Calculated properties

Be₃K₄O₅ [C2/c, no. 15] was studied in r2SCAN meta-GGA, where its C11 equals 69.7 GPa, its C12 equals 13.8 GPa, its C13 equals 31.5 GPa, its C22 equals 222 GPa, its C23 equals 25.4 GPa and its C33 equals 77.7 GPa.

Mo₄U₂Na₆O₂₁ [P1̄, no. 2] was studied in r2SCAN meta-GGA, where its C45 equals -7.4 GPa, its C46 equals -2.9 GPa and its C56 equals 2.3 GPa.

Within r2SCAN+rVV10, Na₂KSb [Fm3̄m, no. 225] is found to have a C11 of 38.0 GPa, a C12 of 14.5 GPa and a C44 of 20.3 GPa.

Cu₂Ir₂Y₃Si₄ [Immm, no. 71] was studied in r2SCAN meta-GGA, where its C44 equals 82.9 GPa, its C55 equals 76.9 GPa and its C66 equals 106 GPa.